Simulation summary

- t-ZrO2 (112) slab in vacuum (P42/nmc, 8 cation layers), indexed on a 3.6 × 3.6 × 5.2 Å cell, with 3 HF taken up on each face per 37 Å² cell: r²SCAN+rVV10 (remark: not checked against measurements; it may have no barrier to the lower form; only metastable) surface relaxation of the metal-layer spacing d_1,2 compared with the bulk crystal (first layer outermost, mean of both surfaces) -5.0 %, surface relaxation of the metal-layer spacing d_2,3 compared with the bulk crystal (first layer outermost, mean of both surfaces) 6.0 %, surface relaxation of the metal-layer spacing d_3,4 compared with the bulk crystal (first layer outermost, mean of both surfaces) -1.9 %, surface relaxation of the metal-layer spacing d_4,5 compared with the bulk crystal (first layer outermost, mean of both surfaces) 2.5 %